Crystal, Space group, Functional, Net moment [μB per atom]
Mn2K6O5, "P42/mnm, #136", DFT (r2SCAN), 0.00